DFT results

A (100) slab of Li2CaSiS4 [I-42m] was studied in r²SCAN, where its IP equals 6.74 eV.
A (001) slab of rubidium cyanamide [C2/m] was studied in r²SCAN, where its IP equals 2.41 eV.
Within r²SCAN, a (001) slab of strontium tellurite [P21/m] is found to have an IP of 5.12 eV.
Within r²SCAN+rVV10, a (100) slab of LiScSe2 [Fd-3m] is found to have an IP of 5.53 eV.